Formula	Symmetry	Method	Result	measured
LiTcO4	#63	DFT-r2SCAN	computed band gap 3.45 eV	-
Th2RhAu	Fm-3m	DFT-r2SCAN	net magnetic moment 0.00 μB per atom	-
KTa4O9F3	#198	DFT-PBEsol	largest coupling of a shear thickness vibration 0.0 %; largest transverse coefficient e31,f of a clamped film 0.01 C/m²; largest harvesting figure e31,f²/ε 0.0 GPa	-
beta-Mg3As2	-	an independent-particle absorption spectrum (r2SCAN, shifted to HSE06's gap)	electronic permittivity by independent particles 9.10; long-wave birefringence by independent particles 0.131; long-wave refractive index by independent particles 3.02; spread of the onset of absorption between polarisations 0.49 eV; computed height of the onset of absorption above the band gap 0.58 eV	-
RbN3	Cmcm	r2SCAN+rVV10	net magnetic moment 0.00 μB per atom	-
ZrO2	Pnma	DFT-PBE	formation energy -3.40 eV per atom	ZrO2 (phase not stated): formation enthalpy = -1098 kJ/mol (298.15 K)
LiScB2C2	P-6m2	DFT-r2SCAN	net magnetic moment 0.00 μB per atom	-
SrPd2Si2	#139	DFT-PBE	net magnetic moment 0.00 μB per atom	-